{"compound": "VB(010)/RuAl(100)", "method": "r2SCAN+rVV10", "work of separation [J/m^2]": 8.95, "shortest nearest-neighbour distance across the interface [angstrom]": 2.27, "contact potential difference V_CPD [eV]": -0.251}
{"compound": "Ni₄Zn₃Al₆Si", "space_group": "P6₃/mmc, no. 194", "method": "r2SCAN", "calculated band gap E_g [eV]": 0.00}
{"compound": "NiSi₂(110)/B₆P(01-12)", "method": "r2SCAN+rVV10", "remark": "this method failed a lab check: work of separation", "work of separation [J/m^2]": 2.84}
{"compound": "Pt₃Ir/HfSiO₄ interface", "method": "r2SCAN with HSE06 band edges", "remark": "a learned potential made the glass; doubtful", "Φ_Bp [eV]": 3.42}
{"compound": "β-(AlₓGa₁₋ₓ)₂O₃ (x = 0.25)/β-(AlₓGa₁₋ₓ)₂O₃ (x = 0.75) heterojunction, pseudomorphic on β-AlGaO₃(−201)", "method": "a dielectric-dependent hybrid + SOC", "remark": "this method failed a lab check: barrier for holes", "barrier height for holes going from β-Al₀.₅Ga₁.₅O₃ to β-Al₁.₅Ga₀.₅O₃ [eV]": 0.361}
{"compound": "Rh(110)/TiIr₃(110), lattice match 3", "method": "r2SCAN+rVV10", "work of separation [J/m^2]": 6.46, "shortest nearest-neighbour distance across the interface [angstrom]": 2.66, "contact potential difference V_CPD [eV]": -0.225}
{"compound": "ZrH₂(101)/GaF₃(10-11), lattice match 2", "method": "r2SCAN+rVV10", "shortest nearest-neighbour distance across the interface [angstrom]": 2.14, "interfacial dipole shift [eV]": -2.48}
{"compound": "In3ClF2", "space_group": "R3", "method": "derived from HSE06 and from an estimate of the branch point (r2SCAN+rVV10)", "shifted BPE referenced to the top of the valence band [eV]": 0.24}
{"compound": "2D heterostructure WTeS/PtSeS", "method": "r2SCAN+rVV10 with HSE06 band edges", "barrier height for electrons going from PtSeS to WTeS [eV]": 0.214}
{"compound": "Gd₄Cu₂O", "space_group": "I4/mmm, no. 139", "method": "r2SCAN", "weight gain in the first step of magnesium uptake [%]": 7.3}
{"compound": "α-W(111)/Nb(111), lattice match 4", "method": "r2SCAN+rVV10", "work of separation [J/m^2]": 7.19, "shortest nearest-neighbour distance across the interface [angstrom]": 2.70, "contact potential difference V_CPD [eV]": 0.259}
{"compound": "ZrS₂(0001)/AgCd₂GaS₄(110)", "method": "r2SCAN+rVV10", "work of separation [J/m^2]": 0.237, "shortest nearest-neighbour distance across the interface [angstrom]": 2.85, "interfacial dipole shift [eV]": -0.147}
{"compound": "TiO₂(101) (P4₂/mnm)/rhombohedral LaAlO₃(0001) heterostructure, lattice match 3", "method": "r2SCAN+rVV10 with HSE06 band edges", "barrier height for holes going from TiO₂ to LaAlO₃ [eV]": 0.685, "barrier height for electrons going from LaAlO₃ to TiO₂ [eV]": -1.18}
{"compound": "F-43m ZnSe(110) on Cmc21 ZrGeTe4(010)", "method": "r2SCAN+rVV10", "work of separation [J/m^2]": 0.299, "shortest nearest-neighbour distance across the interface [angstrom]": 2.99, "interfacial dipole shift [eV]": 0.539}
{"compound": "FeNi₃Si₈", "space_group": "Pm-3m, no. 221", "method": "r2SCAN", "shear modulus G [GPa]": 85, "Young's modulus E [GPa]": 221}
{"compound": "4H-SiC/PYO₄ interface", "method": "r2SCAN", "remark": "a learned potential made the glass", "dielectric layer mass density [g cm⁻³]": 3.63, "insulator's high-frequency relative permittivity ε_∞": 2.81}
{"compound": "rhombohedral Al₂O₃(0001)/Mg₃Sb₂(10-11)", "method": "r2SCAN+rVV10", "work of separation [J/m^2]": 1.75, "shortest nearest-neighbour distance across the interface [angstrom]": 2.00, "interfacial dipole shift [eV]": 0.487}
{"compound": "α-W(110)/BeSe(110)", "method": "r2SCAN+rVV10", "remark": "this method failed a lab check: work of separation", "work of separation [J/m^2]": 1.95}
{"compound": "CuAl₂(211)/AlPO₄(10-10), lattice match 2", "method": "r2SCAN+rVV10", "remark": "this method failed a lab check: work of separation", "work of separation [J/m^2]": 0.627}
{"compound": "In0.4375Ga0.5625Sb/In0.0625Al0.9375As0.375Sb0.625 on In0.125Al0.875Sb(001)", "method": "HSE06 + SOC", "barrier height for electrons going from In₀.₄₃₇₅Ga₀.₅₆₂₅Sb to In₀.₀₆₂₅Al₀.₉₃₇₅As₀.₃₇₅Sb₀.₆₂₅ [eV]": 0.401, "barrier height for holes going from In₀.₄₃₇₅Ga₀.₅₆₂₅Sb to In₀.₀₆₂₅Al₀.₉₃₇₅As₀.₃₇₅Sb₀.₆₂₅ [eV]": 0.520, "calculated energy gap of In₀.₄₃₇₅Ga₀.₅₆₂₅Sb [eV]": 0.279, "calculated energy gap of In₀.₀₆₂₅Al₀.₉₃₇₅As₀.₃₇₅Sb₀.₆₂₅ [eV]": 1.20}
{"compound": "2D heterostructure PtS₂/SnS", "method": "r2SCAN+rVV10", "adhesion energy [meV Å⁻²]": 19.8, "interlayer distance [angstrom]": 3.19, "dipole-induced potential step at the interface [eV]": 0.398}
{"compound": "HfGe₂/Si(001)", "method": "r2SCAN with HSE06 band edges", "Φ_Bn [eV]": 0.398, "Φ_Bp [eV]": 0.721}
{"compound": "P4mm BaTiO3(110) on I4/mmm Ba3In2O6(001)", "method": "r2SCAN+rVV10 with HSE06 band edges", "barrier height for holes going from BaTiO₃ to Ba₃In₂O₆ [eV]": -0.973, "barrier height for electrons going from Ba₃In₂O₆ to BaTiO₃ [eV]": 0.195}
{"compound": "β-(InₓGa₁₋ₓ)₂O₃ (x = 0.125)/β-Al₁.₂₅In₀.₅Ga₀.₂₅O₃ heterojunction, pseudomorphic on β-Al₀.₂₅In₀.₂₅Ga₁.₅O₃(−201)", "method": "a dielectric-dependent hybrid + SOC", "barrier height for electrons going from β-In₀.₂₅Ga₁.₇₅O₃ to β-Al₁.₂₅In₀.₅Ga₀.₂₅O₃ [eV]": 0.674, "calculated energy gap of β-In₀.₂₅Ga₁.₇₅O₃ [eV]": 4.80, "calculated energy gap of β-Al₁.₂₅In₀.₅Ga₀.₂₅O₃ [eV]": 5.57}